Calculations on the (11-20) surface plane of Mo2AlC (R3m) (9.0 Å thick layer) with LDA (remark: doubtful: it includes the strain energy of another functional's geometry) yield a surface energy per unit area of 2.9 J m-2.

Calculations on the (010) surface of CaY3Bi4 (P2/c) (8.8 Å film) with r2SCAN+SOC yield a near-Fermi-level density of states (DOS, window half-width ≈ 0.2 eV) of 0.379 states/eV per atom.

With PBEsol, we obtain for a neutral vacancy on the Nb sublattice in NaBa3NbO6 (R-3c) (vs. pure elements, 44 atoms/cell) a defect formation energy of 16.2 eV.

With r²SCAN, we obtain for Ni on the Zn site in La2FeZnC (P4/mmm) (1 out of 6) a spin polarization P close to the Fermi level of -14.24 % and a maximum site-projected spin moment of 1.584 Bohr magnetons.

Calculations on the (001) surface plane of PtNi2 (I4_1/amd) (5.5 Å thick layer) with PBEsol+SOC yield a near-Fermi-level density of states (DOS, window half-width ≈ 0.2 eV) of 1.630 states/eV per atom, a maximum site-projected spin moment of 0.741 Bohr magnetons and a largest magnitude of the atomic orbital moment μL of 0.092 Bohr magnetons.

Calculations on a neutral U vacancy in U4Re7Si6 (Im-3m) (34-atom cell) with r²SCAN yield a near-Fermi-level density of states (DOS, window half-width ≈ 0.4 eV) of 0.786 states/eV per atom.

With PET-MAD-S 1.6 (machine-learned potential), we obtain for a neutral Cu-on-Zn antisite (13-fold site) in Au2CuZn4 (R-3m) (vs. pure elements, 28 atoms/cell) a defect formation energy of 0.4 eV.

With PBEsol, we obtain for a neutral vacancy on the O sublattice in SrMgIrO6 (P312) (supercell of 27 atoms) a near-Fermi-level density of states (DOS, window half-width ≈ 0.4 eV) of 0.626 states/eV per atom.

Calculations on HfPd4Al3 (R-3m) with r²SCAN yield a lattice parameter along the a axis of 4.413 Å and a lattice parameter c of 21.76 Å.

With LDA, we obtain for ordered CaHf0.5Zr1.5Ir2 (C222) a near-Fermi-level density of states (DOS, window half-width ≈ 0.4 eV) of 0.623 states/eV per atom and a mixing energy relative to CaHf2Ir2 and CaZr2Ir2 in the I4/mmm structure of 0.736 meV per atom.

With r2SCAN0, we obtain for Ga on the Zn site in La2ZnCrO6 (R-3) (1 out of 4) (remark: doubtful) a theoretical largest energy gap near the Fermi level of 2.768 eV.

Calculations on Gd2Pd6In (P-3m1) with r²SCAN yield a near-Fermi-level density of states (DOS, window half-width ≈ 0.4 eV) of 0.352 states/eV per atom, a spin polarization P close to the Fermi level of 5.73 %, an isotropic shear modulus μ (Hill approximation) of 23.92 GPa, a Young's modulus (Voigt–Reuss–Hill average) of 67.18 GPa, an elastic stiffness constant C11 of 183.6 GPa and an elastic stiffness constant C12 of 85.16 GPa.

Calculations on Cu2HgSiS4 (I-42m) with PBEsol yield an average volume per atom of 19 A^3/atom.

Calculations on the (110) surface plane of Co2Pt (I4/mmm) (9.3 Å thick layer) with MACE-MPA-0 (machine-learned potential) yield a surface energy per unit area of 2.1 J m-2.

Calculations on Zr substituting for Cr (12-fold site) in Cr23C6 (Fm-3m) (1 in 23) with r²SCAN (remark: doubtful) yield a substitution energy E_sub of 0.6 eV.

Calculations on Re substituting for Pd in L12 FePd3 (Pm-3m) (1 in 24) with PET-OMat-S (machine-learned potential) yield a substitution energy E_sub of 0.9 eV.